Relaxed structures from a DFT study of Ag on Si's site at the Frank partial of interstitial type in Si (Fd-3m)

They can include metastable forms and reference structures, such as a clean host or a free molecule. Learned potentials proposed many of the starting structures, and made any amorphous part.

The defect in the dipole's cell (AgSi623, net moment 1 μB), relaxed in r2SCAN:
624
Lattice="20.0514 -20.3168 -0.0005 20.2121 20.3168 -0.0013 0 0 15.3992" pbc="T T T"
Si 25.357 -12.392 0.018
Si 18.651 -9.757 0.019
Si 14.12 -9.159 0.008
Si 20.901 -9.009 0.036
Si 14.138 -6.768 0.043
Si 25.57 6.788 0.032
Si 18.799 9.017 0.035
Si 25.583 9.181 -0.002
Si 21.048 9.768 0.014
Si 14.334 12.394 0.019
Si 25.376 -10.048 0.051
Si 27.662 -9.521 0.091
Si 27.661 -7.137 0.101
Si 20.931 -6.657 0.071
Si 29.922 -6.543 0.102
Si 23.213 -5.969 0.086
Si 16.374 -5.896 0.065
Si 29.964 -4.138 0.126
Si 23.267 -3.592 0.118
Si 16.389 -3.517 0.112
Si 25.564 -2.897 0.133
Si 11.801 -2.812 0.119
Si 18.67 -2.738 0.118
Si 21.048 2.748 0.113
Si 27.927 2.841 0.101
Si 23.328 3.528 0.099
Si 16.455 3.6 0.131
Si 23.336 5.91 0.055
Si 16.497 5.976 0.092
Si 9.776 6.558 0.126
Si 18.777 6.666 0.07
Si 12.041 7.139 0.111
Si 12.037 9.521 0.091
Si 14.322 10.051 0.053
Si 25.631 -0.479 0.209
Si 18.725 -0.367 0.179
Si 21.005 0.376 0.171
Si 14.167 2.892 0.161
Si 9.755 4.162 0.174
Si 27.93 0.338 0.307
Si 14.177 0.471 0.274
Si 11.914 -0.295 0.425
Si 8.291 -1.337 1.476
Si 6.002 -1.135 1.603
Si 31.526 1.458 1.573
Si 33.738 -1.111 1.726
Si 5.944 1.126 1.662
Si 33.764 1.158 1.706
Si 3.834 1.956 1.748
Si 37.781 1.979 1.742
Si 22.068 18.35 1.74
Si 19.72 -19.145 1.76
Si 17.55 -15.995 1.849
Si 6.383 -4.764 1.843
Si 8.501 -3.633 1.842
Si 35.842 -1.957 1.779
Si 22.125 16.009 1.839
Si 19.917 19.159 1.763
Si 24.113 -16.062 1.876
Si 19.747 -15.204 1.864
Si 26.441 -13.252 1.943
Si 13.098 -13.174 1.881
Si 19.752 -12.872 1.903
Si 15.276 -12.212 1.898
Si 21.987 -12.144 1.921
Si 15.283 -9.859 1.93
Si 10.811 -9.568 1.896
Si 17.51 -9.009 1.948
Si 10.858 -7.189 1.891
Si 33.343 -4.765 1.922
Si 35.634 -4.257 1.883
Si 31.225 3.722 1.886
Si 6.358 4.739 1.9
Si 33.326 4.827 1.861
Si 28.844 7.221 1.887
Si 22.197 9.029 1.941
Si 28.889 9.599 1.892
Si 24.424 9.89 1.92
Si 17.704 12.151 1.919
Si 24.43 12.247 1.887
Si 19.937 12.881 1.898
Si 26.612 13.227 1.867
Si 19.932 15.212 1.859
Si 28.741 -10.442 2.021
Si 22.014 -9.808 1.958
Si 24.29 -9.18 1.978
Si 31 -7.489 2.017
Si 24.318 -6.816 2.009
Si 17.528 -6.649 1.985
Si 26.6 -6.198 2.029
Si 12.981 -6.029 1.972
Si 19.792 -5.877 1.999
Si 12.97 -3.593 2.034
Si 19.83 -3.513 2.035
Si 22.122 -2.785 2.044
Si 15.233 -2.736 2.044
Si 24.492 2.748 2.025
Si 19.891 3.527 2.034
Si 26.746 3.615 2.012
Si 19.921 5.891 1.997
Si 26.729 6.053 1.96
Si 13.108 6.204 2.039
Si 22.183 6.667 1.976
Si 15.389 6.822 2.014
Si 8.694 7.494 2.035
Si 15.41 9.185 1.98
Si 17.685 9.815 1.957
Si 10.955 10.445 2.017
Si 13.259 13.236 1.957
Si 26.655 -3.79 2.055
Si 28.935 -3.134 2.092
Si 22.176 -0.41 2.084
Si 24.464 0.348 2.11
Si 17.58 0.42 2.11
Si 17.602 2.796 2.056
Si 10.79 3.154 2.133
Si 13.07 3.797 2.076
Si 15.31 -0.341 2.169
Si 28.894 -0.691 2.368
Si 10.871 0.716 2.427
Si 8.815 -0.067 3.339
Si 30.913 0.12 3.352
Si 5.021 -1.925 3.55
Si 32.549 -1.572 3.649
Si 7.139 1.595 3.586
Si 34.716 1.955 3.632
Si 20.741 -18.343 3.691
Si 2.864 -1.158 3.657
Si 36.842 -1.143 3.699
Si 2.829 1.156 3.672
Si 36.85 1.171 3.697
Si 18.926 18.348 3.702
Si 20.824 -16.001 3.785
Si 23.042 -15.264 3.804
Si 16.473 -15.218 3.785
Si 16.437 -12.897 3.819
Si 23.077 -12.949 3.843
Si 18.649 -12.094 3.833
Si 11.958 -10.221 3.824
Si 9.708 -6.536 3.805
Si 5.177 -4.214 3.759
Si 9.726 -4.146 3.79
Si 32.262 -3.866 3.825
Si 7.439 3.88 3.822
Si 29.967 4.202 3.805
Si 34.52 4.245 3.776
Si 29.985 6.582 3.812
Si 32.125 7.734 3.806
Si 25.582 9.184 3.848
Si 27.741 10.256 3.816
Si 21.05 12.11 3.826
Si 27.784 12.62 3.797
Si 23.261 12.921 3.808
Si 16.617 12.95 3.846
Si 23.222 15.243 3.769
Si 16.648 15.264 3.81
Si 18.863 16.006 3.785
Si 25.357 -12.392 3.868
Si 25.375 -10.048 3.901
Si 18.655 -9.753 3.87
Si 27.661 -9.52 3.942
Si 14.12 -9.158 3.858
Si 20.903 -9.006 3.886
Si 14.139 -6.767 3.893
Si 20.931 -6.655 3.921
Si 23.211 -5.968 3.936
Si 16.375 -5.895 3.914
Si 27.91 2.841 3.95
Si 23.327 3.527 3.943
Si 23.336 5.909 3.903
Si 16.497 5.976 3.941
Si 18.777 6.666 3.919
Si 25.567 6.791 3.881
Si 18.799 9.017 3.884
Si 12.037 9.522 3.94
Si 21.048 9.769 3.863
Si 14.325 10.042 3.909
Si 14.34 12.381 3.878
Si 27.661 -7.136 3.952
Si 29.925 -6.553 3.958
Si 29.947 -4.153 3.993
Si 23.261 -3.591 3.968
Si 16.39 -3.516 3.961
Si 25.55 -2.883 3.985
Si 11.8 -2.812 3.969
Si 18.672 -2.737 3.964
Si 18.732 -0.366 4.02
Si 21.016 0.376 4.005
Si 21.048 2.748 3.959
Si 14.167 2.891 4.009
Si 16.455 3.6 3.979
Si 9.754 4.16 4.024
Si 9.775 6.557 3.976
Si 12.04 7.139 3.96
Si 25.553 -0.46 4.085
Si 14.176 0.471 4.121
Si 27.815 0.318 4.211
Si 11.914 -0.296 4.274
Si 8.284 -1.338 5.326
Si 31.398 1.365 5.338
Si 5.995 -1.135 5.456
Si 5.933 1.126 5.517
Si 33.683 1.159 5.502
Si 19.762 -19.148 5.632
Si 35.846 -1.948 5.624
Si 33.742 -1.105 5.575
Si 3.819 1.954 5.606
Si 37.837 1.984 5.627
Si 22.079 18.347 5.597
Si 19.932 19.158 5.625
Si 24.11 -16.064 5.727
Si 17.563 -15.99 5.705
Si 19.756 -15.201 5.718
Si 13.083 -13.198 5.727
Si 15.267 -12.226 5.747
Si 10.81 -9.566 5.747
Si 10.858 -7.188 5.741
Si 6.381 -4.763 5.694
Si 35.627 -4.25 5.729
Si 8.5 -3.632 5.692
Si 31.193 3.663 5.697
Si 33.31 4.793 5.704
Si 28.836 7.231 5.741
Si 28.886 9.607 5.744
Si 24.429 12.249 5.737
Si 26.611 13.228 5.717
Si 19.937 15.211 5.714
Si 22.13 16.006 5.692
Si 26.439 -13.253 5.793
Si 19.756 -12.87 5.755
Si 21.99 -12.143 5.772
Si 15.276 -9.869 5.78
Si 22.013 -9.808 5.809
Si 24.288 -9.182 5.828
Si 17.505 -9.015 5.798
Si 17.524 -6.654 5.835
Si 12.981 -6.028 5.822
Si 19.787 -5.881 5.849
Si 33.332 -4.735 5.75
Si 6.356 4.738 5.75
Si 19.92 5.89 5.846
Si 26.721 6.054 5.81
Si 22.182 6.667 5.824
Si 22.196 9.03 5.79
Si 15.413 9.179 5.834
Si 17.687 9.813 5.809
Si 24.422 9.892 5.77
Si 17.707 12.148 5.773
Si 19.94 12.88 5.751
Si 13.254 13.254 5.795
Si 28.741 -10.443 5.87
Si 31.002 -7.495 5.871
Si 24.313 -6.818 5.858
Si 26.593 -6.201 5.878
Si 26.632 -3.793 5.905
Si 12.971 -3.592 5.884
Si 19.822 -3.517 5.885
Si 28.91 -3.148 5.949
Si 22.111 -2.788 5.895
Si 15.233 -2.736 5.893
Si 22.138 -0.411 5.944
Si 24.476 2.75 5.878
Si 17.601 2.795 5.904
Si 19.889 3.526 5.881
Si 26.733 3.616 5.863
Si 13.071 3.796 5.925
Si 13.108 6.203 5.888
Si 15.391 6.818 5.866
Si 8.693 7.493 5.885
Si 10.956 10.441 5.868
Si 15.312 -0.341 6.015
Si 17.581 0.419 5.953
Si 24.405 0.352 5.98
Si 10.791 3.153 5.983
Si 28.826 -0.705 6.217
Si 10.874 0.715 6.275
Si 8.819 -0.068 7.186
Si 30.859 0.082 7.176
Si 5.018 -1.925 7.407
Si 7.144 1.596 7.431
Si 34.652 1.946 7.449
Si 32.526 -1.582 7.48
Si 2.86 -1.159 7.519
Si 2.828 1.155 7.542
Si 36.802 1.172 7.527
Si 20.739 -18.345 7.574
Si 20.824 -16.002 7.641
Si 16.464 -15.226 7.634
Si 5.178 -4.214 7.611
Si 9.727 -4.145 7.64
Si 36.833 -1.142 7.551
Si 29.964 4.178 7.636
Si 34.507 4.238 7.624
Si 27.783 12.622 7.648
Si 23.223 15.242 7.624
Si 18.858 16.009 7.634
Si 18.918 18.352 7.557
Si 23.042 -15.265 7.656
Si 23.075 -12.951 7.695
Si 16.43 -12.904 7.669
Si 25.355 -12.395 7.719
Si 18.643 -12.098 7.683
Si 11.957 -10.228 7.673
Si 18.65 -9.758 7.72
Si 14.118 -9.162 7.707
Si 20.899 -9.01 7.736
Si 14.137 -6.77 7.743
Si 9.708 -6.535 7.655
Si 32.25 -3.876 7.67
Si 7.44 3.88 7.671
Si 29.986 6.568 7.652
Si 25.561 6.794 7.73
Si 32.123 7.724 7.654
Si 18.8 9.016 7.736
Si 25.579 9.186 7.698
Si 21.048 9.767 7.715
Si 27.738 10.259 7.668
Si 21.05 12.109 7.679
Si 14.337 12.394 7.72
Si 23.262 12.921 7.66
Si 16.615 12.954 7.694
Si 16.642 15.269 7.656
Si 25.373 -10.051 7.751
Si 27.658 -9.524 7.791
Si 27.655 -7.142 7.8
Si 20.925 -6.66 7.771
Si 29.92 -6.561 7.808
Si 23.204 -5.973 7.786
Si 16.372 -5.898 7.764
Si 29.936 -4.163 7.842
Si 23.248 -3.597 7.818
Si 16.387 -3.518 7.811
Si 25.533 -2.888 7.836
Si 11.802 -2.812 7.819
Si 18.666 -2.74 7.815
Si 21.039 2.749 7.81
Si 27.895 2.833 7.796
Si 23.315 3.531 7.795
Si 16.457 3.597 7.83
Si 23.33 5.912 7.754
Si 16.499 5.972 7.792
Si 9.776 6.557 7.825
Si 18.778 6.664 7.77
Si 12.042 7.137 7.809
Si 12.039 9.518 7.789
Si 14.324 10.049 7.753
Si 25.518 -0.465 7.933
Si 18.714 -0.368 7.873
Si 20.987 0.376 7.861
Si 14.168 2.891 7.859
Si 9.755 4.16 7.873
Si 14.181 0.471 7.971
Si 11.917 -0.296 8.123
Si 27.774 0.308 8.057
Si 31.38 1.367 9.14
Si 8.292 -1.337 9.175
Si 6.004 -1.135 9.306
Si 33.659 1.157 9.348
Si 33.709 -1.107 9.42
Si 5.951 1.126 9.367
Si 19.697 -19.147 9.492
Si 6.383 -4.763 9.545
Si 8.502 -3.632 9.542
Si 35.819 -1.944 9.472
Si 3.842 1.955 9.456
Si 37.75 1.973 9.492
Si 31.184 3.658 9.537
Si 22.124 16.009 9.543
Si 22.06 18.351 9.455
Si 19.907 19.158 9.488
Si 24.113 -16.062 9.578
Si 17.546 -16 9.558
Si 19.744 -15.208 9.569
Si 26.441 -13.254 9.642
Si 13.08 -13.206 9.578
Si 19.747 -12.876 9.606
Si 15.262 -12.231 9.596
Si 21.982 -12.149 9.622
Si 15.274 -9.873 9.63
Si 10.809 -9.57 9.595
Si 17.502 -9.019 9.648
Si 10.857 -7.191 9.59
Si 33.329 -4.737 9.597
Si 35.622 -4.248 9.577
Si 6.359 4.738 9.6
Si 33.303 4.783 9.556
Si 28.838 7.219 9.585
Si 22.197 9.029 9.643
Si 28.886 9.599 9.591
Si 24.423 9.89 9.622
Si 17.703 12.152 9.623
Si 24.43 12.247 9.588
Si 19.937 12.882 9.601
Si 26.612 13.228 9.569
Si 13.252 13.252 9.642
Si 19.931 15.214 9.563
Si 28.74 -10.445 9.719
Si 22.008 -9.813 9.658
Si 24.283 -9.188 9.678
Si 31.002 -7.504 9.717
Si 24.306 -6.825 9.707
Si 17.521 -6.657 9.685
Si 26.586 -6.211 9.727
Si 12.98 -6.03 9.671
Si 19.783 -5.884 9.699
Si 12.97 -3.593 9.734
Si 19.817 -3.52 9.737
Si 22.104 -2.791 9.747
Si 15.233 -2.736 9.745
Si 24.465 2.748 9.725
Si 19.89 3.526 9.736
Si 26.72 3.619 9.706
Si 19.92 5.889 9.698
Si 26.717 6.054 9.656
Si 13.109 6.203 9.738
Si 22.182 6.666 9.679
Si 15.391 6.819 9.713
Si 8.694 7.493 9.735
Si 15.412 9.182 9.679
Si 17.686 9.815 9.658
Si 10.957 10.436 9.715
Si 26.621 -3.805 9.751
Si 28.896 -3.16 9.791
Si 22.118 -0.414 9.792
Si 17.58 0.419 9.812
Si 24.374 0.35 9.824
Si 17.601 2.795 9.758
Si 10.791 3.153 9.832
Si 13.072 3.796 9.775
Si 15.311 -0.341 9.87
Si 28.795 -0.715 10.033
Si 10.877 0.716 10.124
Si 8.824 -0.07 11.037
Si 30.818 0.088 10.971
Si 5.025 -1.926 11.253
Si 32.485 -1.58 11.33
Si 7.152 1.595 11.285
Si 20.745 -18.345 11.4
Si 2.868 -1.159 11.362
Si 36.779 -1.147 11.418
Si 2.832 1.154 11.376
Si 36.707 1.167 11.409
Si 34.519 1.905 11.369
Si 18.879 18.355 11.417
Si 20.823 -16.003 11.488
Si 23.041 -15.265 11.505
Si 16.445 -15.241 11.486
Si 23.075 -12.952 11.544
Si 16.418 -12.916 11.52
Si 18.633 -12.106 11.534
Si 11.957 -10.227 11.522
Si 9.708 -6.537 11.505
Si 5.178 -4.214 11.46
Si 9.728 -4.146 11.49
Si 32.245 -3.879 11.514
Si 7.443 3.881 11.522
Si 29.955 4.173 11.479
Si 34.484 4.212 11.483
Si 29.989 6.566 11.5
Si 32.122 7.725 11.503
Si 25.582 9.182 11.549
Si 27.742 10.253 11.517
Si 21.05 12.109 11.528
Si 27.785 12.618 11.497
Si 23.261 12.92 11.509
Si 16.611 12.958 11.545
Si 23.222 15.242 11.471
Si 16.636 15.274 11.507
Si 18.851 16.01 11.484
Si 25.355 -12.396 11.568
Si 25.371 -10.053 11.6
Si 18.645 -9.764 11.57
Si 27.656 -9.527 11.64
Si 14.118 -9.162 11.557
Si 20.895 -9.015 11.586
Si 27.654 -7.147 11.649
Si 14.137 -6.77 11.593
Si 20.922 -6.664 11.621
Si 23.201 -5.978 11.636
Si 16.373 -5.898 11.615
Si 27.882 2.835 11.634
Si 23.334 5.91 11.607
Si 16.498 5.975 11.642
Si 18.777 6.665 11.62
Si 25.567 6.79 11.584
Si 18.8 9.016 11.585
Si 12.038 9.52 11.64
Si 21.047 9.768 11.565
Si 14.324 10.046 11.6
Si 14.335 12.387 11.566
Si 29.92 -6.575 11.651
Si 29.936 -4.184 11.674
Si 23.246 -3.603 11.669
Si 16.388 -3.518 11.663
Si 25.532 -2.901 11.686
Si 11.802 -2.812 11.669
Si 18.668 -2.739 11.668
Si 18.722 -0.368 11.731
Si 21.001 0.375 11.724
Si 21.045 2.748 11.665
Si 14.167 2.892 11.71
Si 23.324 3.528 11.653
Si 16.456 3.6 11.68
Si 9.757 4.161 11.723
Si 9.777 6.558 11.675
Si 12.041 7.138 11.66
Si 25.486 -0.481 11.762
Si 27.715 0.315 11.844
Si 14.179 0.471 11.823
Si 11.916 -0.296 11.974
Si 8.293 -1.339 13.025
Si 31.098 1.291 13.02
Si 6.004 -1.135 13.154
Si 5.946 1.126 13.213
Si 19.725 -19.149 13.316
Si 35.736 -1.93 13.34
Si 33.587 -1.129 13.327
Si 33.428 1.132 13.266
Si 3.835 1.955 13.299
Si 37.787 1.974 13.304
Si 22.07 18.348 13.294
Si 19.92 19.157 13.32
Si 24.113 -16.062 13.426
Si 17.549 -16 13.402
Si 19.745 -15.206 13.416
Si 13.068 -13.211 13.43
Si 15.254 -12.234 13.446
Si 10.811 -9.569 13.445
Si 10.857 -7.19 13.44
Si 6.383 -4.765 13.393
Si 33.328 -4.752 13.441
Si 35.613 -4.242 13.426
Si 8.502 -3.634 13.392
Si 31.147 3.624 13.39
Si 6.358 4.738 13.45
Si 33.275 4.773 13.402
Si 28.848 7.217 13.439
Si 28.889 9.596 13.441
Si 24.43 12.247 13.437
Si 19.937 12.881 13.449
Si 26.613 13.226 13.417
Si 19.93 15.213 13.411
Si 22.124 16.007 13.39
Si 26.44 -13.254 13.492
Si 19.749 -12.875 13.453
Si 21.985 -12.147 13.471
Si 15.272 -9.875 13.48
Si 22.01 -9.812 13.508
Si 24.286 -9.185 13.527
Si 17.501 -9.019 13.498
Si 17.523 -6.656 13.535
Si 12.98 -6.029 13.521
Si 19.92 5.89 13.548
Si 26.729 6.05 13.509
Si 22.183 6.667 13.528
Si 22.197 9.029 13.492
Si 15.41 9.184 13.53
Si 17.685 9.814 13.507
Si 24.424 9.89 13.471
Si 17.703 12.15 13.47
Si 13.249 13.244 13.486
Si 28.739 -10.445 13.569
Si 30.997 -7.499 13.571
Si 24.312 -6.822 13.556
Si 26.594 -6.208 13.576
Si 19.786 -5.882 13.55
Si 26.645 -3.803 13.597
Si 12.97 -3.593 13.584
Si 19.823 -3.518 13.588
Si 28.926 -3.144 13.604
Si 22.114 -2.789 13.6
Si 15.232 -2.736 13.595
Si 24.487 2.746 13.581
Si 17.601 2.796 13.608
Si 19.89 3.526 13.586
Si 26.745 3.613 13.568
Si 13.071 3.797 13.626
Si 13.108 6.204 13.589
Si 15.389 6.822 13.564
Si 8.693 7.493 13.584
Si 10.954 10.439 13.568
Si 28.849 -0.696 13.699
Si 22.151 -0.412 13.656
Si 15.31 -0.341 13.72
Si 24.427 0.346 13.694
Si 17.579 0.42 13.663
Si 10.791 3.154 13.683
Si 10.875 0.717 13.975
Si 8.822 -0.069 14.887
Si 5.024 -1.926 15.1
Ag 30.639 0.126 15.131
Si 7.147 1.596 15.132
Si 34.588 1.934 15.127
Si 20.744 -18.344 15.243
Si 2.867 -1.159 15.207
Si 36.803 -1.144 15.237
Si 2.831 1.155 15.223
Si 36.755 1.172 15.203
Si 18.896 18.354 15.243
Si 20.825 -16.001 15.335
Si 16.45 -15.231 15.329
Si 5.178 -4.214 15.309
Si 9.727 -4.147 15.34
Si 32.444 -1.625 15.287
Si 34.49 4.23 15.317
Si 27.785 12.618 15.346
Si 23.222 15.242 15.32
Si 18.852 16.01 15.331
Si 23.043 -15.263 15.353
Si 16.426 -12.907 15.366
Si 23.077 -12.949 15.393
Si 18.64 -12.099 15.381
Si 11.959 -10.223 15.372
Si 9.708 -6.537 15.355
Si 32.301 -3.913 15.391
Si 7.441 3.881 15.371
Si 29.991 4.175 15.363
Si 30 6.565 15.357
Si 32.126 7.732 15.358
Si 27.742 10.253 15.366
Si 21.05 12.109 15.376
Si 23.262 12.92 15.358
Si 16.612 12.955 15.39
Si 16.637 15.269 15.35
